A 2D form of ordered GeS0.5Se1.5 was studied in PBEsol+D3, where its computed electronic band gap equals 0.0 eV.